Q: What does HISS give for Nb_Hf in monoclinic hafnium oxide (total spin moment of 0 μB in the +1 charge state and 1 μB in the 0 charge state) (remark: the host also self-traps holes; such values missed their lab check)?
A: The E_em^vert (h⁺ capture, initial q = 0) is 3.12 eV and the vertical photoionization energy for hole emission from charge state +1 is 5.14 eV.